crystal & space group & system & theory & computed band gap [eV] \\
\hline
In4AlGaP4Sb2 & #1 & - & DFT-r2SCAN & 0.53 \\
CsRbTe2 & Pmc21 & - & DFT-PBEsol & 0.98 \\
ordered Sn0.125Si0.875 & #25 & - & rSCAN & 0.45 \\
ordered Ge0.625Si0.375 & #160 & uniaxially strained by +2.4% along [11-20], zero transverse strain & HSEsol & 0.83 \\
francium platinum hydride (Fr2PtH2) & #139 & - & HLE17 & 2.15 \\
AlBN2 & Cm & - & r2SCAN+rVV10 & 2.78 \\
potassium iridium selenide (KIrSe2) & #160 & - & DFT-HSE06 & 1.93 \\
V3TiC2Ge2 & #156 & - & DFT-HSE06 & 0.00 \\